tetragonal RbCaH<sub>2</sub>F (P4/mmm), Sb<sub>Ca</sub> defect, 1 in 6; HSE12 (remark: doubtful); computed largest E<sub>g</sub> near the Fermi energy: 1.619 eV
monoclinic Sr<sub>3</sub>Zn<sub>6</sub>Al<sub>3</sub>SiGe<sub>2</sub> (C2); DFT (r2SCAN); D(E) averaged from about 0.4 eV below to about 0.4 eV above E<sub>F</sub>: 0.210 states/eV per atom; energy relative to the composition-weighted average of SrZn<sub>2</sub>AlSi and SrZn<sub>2</sub>AlGe in their Imm2 forms: 0.414 meV/atom
orthorhombic TiMoCo<sub>6</sub> (Pmm2), neutral Co<sub>Ti</sub> defect, 32-atom cell; DFT-PBEsol; D(E) averaged from about 0.4 eV below to about 0.4 eV above E<sub>F</sub>: 1.246 states/eV per atom; spin polarization around the Fermi energy: -13.27 %; net magnetic moment of the simulation cell (spin only): 15.49 μ_B; max. atomic spin moment m<sub>s</sub>: 1.226 μ_B
tetragonal Ti<sub>2</sub>MnIr<sub>2</sub>NiAl<sub>2</sub> (P-4m2), Au<sub>Ir</sub> defect (site 1 of 2), 1 in 8; DFT (r2SCAN); unit cell dimension a: 4.213 Å; c lattice constant: 6.076 Å; average nearest-neighbor distance at the 8-coordinate dopant site: 2.639 Å; volume change per atom: 0.866 %
ZrGe3S2Se6 (P1); PET-MAD-S 1.6 (machine-learned potential) (remark: doubtful: it includes the strain energy of another functional's geometry); energy relative to the composition-weighted average of Zr<sub>2</sub>SSe<sub>3</sub> and Ge<sub>2</sub>SSe<sub>3</sub> in their P-1 forms: 59.52 meV/atom
(10-10) hexagonal Au<sub>5</sub>Al surface (P-62m), 8.6 Å film; EAM (force field); surface formation energy: 1.16 J m-2
tetragonal Fe<sub>3</sub>Co<sub>4</sub>Pt (I4/mmm), neutral Pt<sub>Co</sub> defect, 32-atom cell; DFT (r2SCAN); D(E) averaged from about 0.4 eV below to about 0.4 eV above E<sub>F</sub>: 0.529 states/eV per atom; spin polarization around the Fermi energy: -54.92 %; net magnetic moment of the simulation cell (spin only): 64.26 μ_B; max. atomic spin moment m<sub>s</sub>: 3.188 μ_B
monoclinic Ti<sub>2</sub>VO<sub>5</sub> (C2/c), neutral O<sub>i</sub> defect, 32-atom cell, from the pure elements; DFT-PBEsol (remark: doubtful: it relaxed to a cell whose proportions differ from the given one's by over 8%); defect formation energy: -1.03 eV